Compound, System, Method, Remark, ΔBE(Ga 2p) relative to the Ga mean in the defect-free film [eV]
InGaZnO4 with an amorphous structure, "Ga atom (neighbours O at 1.82, 1.83 and 1.84 Å; H at 1.60 Å; nearest metal Ga at 2.84 Å; 1.6 Å from the defect) at an O vacancy holding one H (charge -1; as H on metal; the missing O was bonded to 1 Ga and 2 Zn; nearest metals Zn at 1.9 Å, Ga at 2.0 Å, Zn at 2.1 Å, Ga at 2.6 Å and Zn at 2.9 Å)", r²SCAN ΔSCF, "not checked against measurements; a learned potential made the glass; metals trap two of the electrons, and in HSE06 such forms are almost never as stable as charge +1; includes a lasting rearrangement of the glass; without the cell's charged background, about 0.2 eV higher per unit of positive charge", -0.09